tetragonal HfTiRu2 (space group P4/mmm) by DFT-r2SCAN → modulus of rigidity (G) 109 GPa, Young's modulus 280 GPa
hexagonal HoTa7O19 (space group P-6c2) by DFT-r2SCAN → modulus of rigidity (G) 59 GPa, Young's modulus 162 GPa